Crystal & Space group & System & Theory & Remark & Result \\
\hline
ordered W$_{0.25}$Mo$_{0.75}$S$_{2}$ & Cm & nanosheet, 2 layers thick & PBE+D3(BJ) & - & hole effective mass m$_{h}$* harmonically averaged over directions 0.962 m₀ \\
rhombohedral Sb & - & (11$\bar{2}$0) surface plane, thickness t = 6.6 Å & DFT-PBE & - & surface energy 0.4 J/m² \\
SnBiSbTe$_{4}$ & R3m & nanosheet, 2 layers thick & PBE0 & - & theoretical band gap 1.3 eV \\
InGaS2 & Pmn21 & (100) surface, 7.6 Å film & DFT-PBEsol & - & E$_{vac}$ − E$_{VBM}$ 5.8 eV \\
PtNi$_{3}$Al$_{4}$ & P4/mmm & (110) surface plane, thickness t = 4.1 Å & r²SCAN+rVV10 & - & electronic density of states near the Fermi level (within about 0.2 eV) 0.640 states/eV per atom \\
ordered Zr$_{0.5}$Ti$_{0.5}$O$_{2}$ & Pmn2$_{1}$ & (100) surface plane, thickness t = 3.9 Å & PBE+U & - & E$_{vac}$ − E$_{VBM}$ 7.3 eV \\
ordered Hf$_{0.5}$Ti$_{0.5}$B & Pmn2$_{1}$ & (100) surface plane, thickness t = 4.7 Å & DFT-PBE & doubtful: it includes the strain energy of another functional's geometry & surface energy 2.9 J/m² \\
MgSn2SSe2 & P-3m1 & - & DFT (r2SCAN) & - & theoretical largest eigenvalue gap in the neighborhood of the Fermi level 0.208 eV; theoretical energy gap between occupied and unoccupied states 0.208 eV \\
Mo$_{3}$Se$_{5}$S & - & nanosheet & Stillinger-Weber (force field) & doubtful: the cell and its end members may not have kept one structure & alloy formation energy referenced to the corresponding MoSe$_{2}$ and MoS$_{2}$ sheets 5.779 meV/atom \\
rutile-type MgH$_{2}$ & - & (001) surface plane, thickness t = 15.0 Å & DFT (r2SCAN) & - & EA 1.7 eV \\
ordered GeS$_{0.25}$Se$_{0.75}$ & Pm & aluminum at the germanium position (site 1 of 4), x_Al = 12.5% & hybrid DFT (HSE06) & - & net magnetic moment of the simulation cell (spin only) 1 Bohr magnetons; maximum spin magnetic moment on a single atom 0.178 Bohr magnetons \\
Ge$_{2}$COS & Cc & - & DFT-PBE & - & electron band mass 0.37 m₀ \\
NaHS & P2$_{1}$/m & (100) surface plane, thickness t = 11.3 Å & r²SCAN+D4 & - & theoretical E$_{g}$^dir 3.661 eV \\
MnZn & Pm$\bar{3}$m & (110) surface plane, thickness t = 8.3 Å & DFT (LDA) & - & WF 4.8 eV \\
wurtzite MgTe & - & indium at the magnesium position, 1 out of 18 & MACE-MPA-0 (machine-learned potential) & - & energy of substitution 1.7 eV \\
χ-WCo$_{3}$ & - & (0001) surface plane, thickness t = 8.2 Å & PET-OMat-S (machine-learned potential) & - & surface energy 2.6 J/m² \\
CaFe$_{2}$PAs & I4mm & (100) surface plane, thickness t = 5.7 Å & DFT (LDA) & doubtful & WF 4.3 eV \\
ZrPtSe2Te2 & Pm & sheet, 2 layers & DFT-PBEsol & doubtful & WF 4.6 eV \\
ordered Sn$_{0.5}$Ge$_{0.5}$S & Pmc2$_{1}$ & nanosheet, 1-layer & DFT (LDA) & doubtful & E$_{vac}$ − E$_{VBM}$ 4.8 eV \\
Sn$_{2}$BiSb$_{3}$Te$_{8}$ & Pm & nanosheet, 1-layer & PBE0@PBE & - & EA 3.9 eV \\
Li$_{5}$TiP$_{3}$ & P$\bar{1}$ & neutral native lithium interstitial, cell size N$_{atoms}$ = 36 & DFT (LDA) & doubtful: the moment doesn't fit the electron count, so bands are partly filled on this k-mesh & net magnetic moment of the simulation cell (spin only) 0.574 Bohr magnetons; maximum spin magnetic moment on a single atom 0.099 Bohr magnetons \\
ordered W$_{0.75}$Mo$_{0.25}$SeTe & Pmm2 & bismuth at the tellurium position (next to 1 Mo and 2 W), x_Bi = 12.5% & PBE+D3(BJ) & - & lattice constant a 3.374 Å; b lattice parameter 13.45 Å; lattice parameter c 5.857 Å; mean dopant–neighbour distance over the 3 closest atoms 2.865 Å; change in average atomic volume 0.265 % \\
Mg3SSeTe & P3m1 & Cd substituting for Mg (next to 1 S and 3 Se), 1 in 12 & MACE-MPA-0 (machine-learned potential) & - & energy of substitution 1.4 eV \\
tetragonal MoO$_{2}$ & - & (100) surface plane, thickness t = 11.7 Å & DFT-PBE & - & magnetization M 0.6 Bohr magnetons per atom \\